Computed values

With r2SCAN, we obtain for hexagonal EuCoOSe in #186 a Fermi-level DOS projected onto Eu 5d orbitals (per eV per Eu atom) of 0.034, a Fermi-level DOS projected onto Eu 4f orbitals (per eV per Eu atom) of 1.18, a Fermi-level DOS projected onto Co 3d orbitals (per eV per Co atom) of 0.11, a Fermi-level DOS projected onto O 2p orbitals (per eV per O atom) of 0.024 and a Fermi-level DOS projected onto Se 4p orbitals (per eV per Se atom) of 0.014.